First-principles data

r2SCAN+rVV10 run on rhombohedral HgCd4Te5 (space group R3m), neutral point defect V_Te, Te-rich finished: formation energy E_f = 1.6 eV
r2SCAN+U run on Na4Ni5O10 (space group P-1), neutral Na vacancy, Na-rich finished: formation energy E_f = 3.0 eV
r2SCAN run on MoSi2-type Zr2Pd (space group I4/mmm), neutral Pd vacancy, Pd-rich finished: formation energy E_f = 2.2 eV
r2SCAN+rVV10 run on rhombohedral Pb4GeTeS4 (space group R3m), neutral point defect V_Pb, Pb-rich finished: formation energy E_f = 1.5 eV
HSE06+D3 run on orthorhombic Cu3SbS4 (space group Pmn21), neutral point defect V_S, S-rich finished: formation energy E_f = 1.2 eV
r2SCAN run on tetragonal CaPdIn5 (space group P4/mmm), neutral point defect V_In, In-rich finished: formation energy E_f = 0.8 eV
r2SCAN run on tetragonal MnCoGa (space group I4mm), neutral point defect V_Co, Co-rich finished: formation energy E_f = 1.0 eV
r2SCAN+rVV10 run on monoclinic Ca2GaSnN (space group P21/m), neutral point defect V_N, N-rich finished: formation energy E_f = 1.7 eV
r2SCAN run on HfMoSi (space group Pnma), neutral Hf vacancy, Hf-rich finished: formation energy E_f = 4.0 eV
r2SCAN run on trigonal Mg2Al2Te2S3 (space group P-3m1), neutral point defect V_S, S-rich finished: formation energy E_f = 3.2 eV
r2SCAN run on orthorhombic Ca2AuSi3 (space group Fmmm), neutral point defect V_Au, Au-rich finished: formation energy E_f = 2.2 eV
r2SCAN run on monoclinic scandium orthovanadate (space group P2/c), neutral point defect v_O, O-rich finished: formation energy E_f = 3.3 eV